Relaxed structures from a DFT study of the reaction AlH3(N(CH3)3)* → AlH3* + N(CH3)3* on Al/Sc-terminated Al3Sc(111) precovered with 3.0 (Cp) per nm²

They can include metastable forms and reference structures, such as a clean host or a free molecule. Learned potentials proposed many of the starting structures, and made any amorphous part.

A slab (Al84C30H30Sc28), relaxed in rev-vdW-DF2 with the first 56 atoms held:
172
Lattice="15.3199 0 0 -7.66 13.2674 0 0 0 27.5" pbc="T T F"
Sc 0 0 6
Al 7.66 0 6
Al 2.736 0.948 6
Al 10.396 0.948 6
Sc 5.471 1.895 6
Al 13.131 1.895 6
Al 0.547 2.843 6
Al 8.207 2.843 6
Al 3.283 3.791 6
Sc 10.943 3.791 6
Al -1.641 4.738 6
Al 6.019 4.738 6
Sc 1.094 5.686 6
Al 8.754 5.686 6
Al -3.83 6.634 6
Al 3.83 6.634 6
Al -1.094 7.581 6
Sc 6.566 7.581 6
Al 1.641 8.529 6
Al 9.301 8.529 6
Sc -3.283 9.477 6
Al 4.377 9.477 6
Al -0.547 10.424 6
Al 7.113 10.424 6
Al -5.471 11.372 6
Sc 2.189 11.372 6
Al -2.736 12.32 6
Al 4.924 12.32 6
Al 6.019 0.316 8.364
Al 13.678 0.316 8.364
Al 1.094 1.264 8.364
Sc 8.754 1.264 8.364
Al 3.83 2.211 8.364
Al 11.49 2.211 8.364
Sc -1.094 3.159 8.364
Al 6.566 3.159 8.364
Al 1.641 4.107 8.364
Al 9.301 4.107 8.364
Sc 4.377 5.054 8.364
Al 12.037 5.054 8.364
Al -0.547 6.002 8.364
Al 7.113 6.002 8.364
Al 2.189 6.95 8.364
Sc 9.848 6.95 8.364
Al -2.736 7.897 8.364
Al 4.924 7.897 8.364
Sc 0 8.845 8.364
Al 7.66 8.845 8.364
Al -4.924 9.793 8.364
Al 2.736 9.793 8.364
Al -2.189 10.74 8.364
Sc 5.471 10.74 8.364
Al 0.547 11.688 8.364
Al 8.207 11.688 8.364
Sc -4.377 12.636 8.364
Al 3.283 12.636 8.364
Sc 12.029 0.638 10.702
Sc 2.198 2.534 10.7
Sc 7.658 4.419 10.699
Sc -2.182 6.316 10.714
Sc 3.284 8.222 10.697
Al -1.608 9.149 10.741
Sc 8.756 10.105 10.726
Sc -1.104 11.994 10.714
Al 4.382 0.636 10.834
Al -0.524 1.557 10.792
Al 7.091 1.577 10.796
Al 9.854 2.537 10.81
Al 4.929 3.465 10.804
Al 12.578 3.476 10.807
Al 0.012 4.423 10.824
Al 2.724 5.39 10.798
Al 10.413 5.352 10.812
Al 5.481 6.34 10.801
Al 0.55 7.246 10.795
Al 8.202 7.264 10.829
Al -4.402 8.166 10.761
Al 6.023 9.15 10.806
Al 1.1 10.123 10.807
Al -3.849 11.106 10.763
Al 3.82 11.063 10.819
Al 6.566 12.021 10.822
Al 1.629 12.926 10.787
Al -6.037 12.953 10.816
Al 10.306 0.898 13.031
Al 13.227 1.893 13.049
Al 3.297 3.879 13.037
Al 5.966 4.788 13.04
Al 1.572 8.527 13.029
Sc -3.283 9.472 13.041
Al 7.653 0.065 13.067
Al 2.731 0.89 13.077
Al 0.511 2.819 13.103
Al 8.213 2.788 13.057
Al -1.629 4.671 13.056
Al 8.832 5.69 13.076
Al 3.864 6.609 13.087
Al -1.121 7.652 13.137
Al 9.4 8.502 13.136
Al 4.407 9.513 13.099
Al -0.62 10.359 13.116
Al 7.034 10.438 13.05
Al 4.905 12.279 13.11
Al -3.835 6.658 13.21
Al -5.394 11.36 13.159
Al -2.779 12.286 13.201
Sc 10.956 3.717 13.633
Sc 5.444 1.938 13.651
Sc 1.064 5.703 13.651
Sc 6.615 7.588 13.666
Sc 2.122 11.343 13.655
Sc 7.669 13.22 13.746
H 11.43 1.213 15.653
C 11.231 2.28 15.703
C 4.157 2.245 15.803
H 9.013 2.327 15.848
H 3.081 2.395 15.817
C 9.949 2.873 15.812
H 13.274 3.153 15.834
C 5.125 3.281 15.78
C 12.2 3.311 15.802
H 4.925 4.347 15.768
C 0.224 6.7 15.835
H 9.015 7.034 15.801
C 7.96 7.292 15.802
C 7.449 8.614 15.83
H 0.671 9.318 15.775
C 1.267 10.223 15.777
C 0.742 11.541 15.776
H -0.318 11.787 15.775
C 4.846 1.006 15.93
C 6.406 2.689 15.877
C 1.057 4.563 15.906
H -1.15 4.953 15.927
C -0.137 5.33 15.857
C 2.152 5.461 15.921
C 6.862 6.395 15.886
C 1.643 6.782 15.867
H -0.477 7.531 15.89
H 2.236 7.688 15.943
C 6.037 8.535 15.944
H 8.053 9.514 15.865
C 2.676 10.311 15.901
H 6.458 11.132 15.911
H -6.149 11.299 15.906
C 7.049 12.041 15.899
C -6.853 12.128 15.889
C 1.83 12.444 15.919
H 4.392 0.024 16.038
C 14.192 0.09 15.997
C 1.161 0.231 15.988
H 9.41 0.252 16.034
C 6.235 1.283 15.973
H 7.34 3.233 15.962
H 1.132 3.486 16.005
C 10.12 4.27 15.963
C 11.514 4.545 15.953
H 3.192 5.181 16.036
H 6.931 5.315 15.963
C 5.673 7.167 15.978
H 3.359 9.472 15.995
C 3.024 11.684 15.993
H 13.149 0.363 16.107
H 2.172 0.609 16.086
H 7.025 0.557 16.132
C -0.034 0.989 16.057
H 9.329 4.992 16.14
H 11.967 5.522 16.111
H 4.666 6.784 16.123
H 5.362 9.376 16.064
H -0.116 2.058 16.212
H 4.025 12.071 16.164
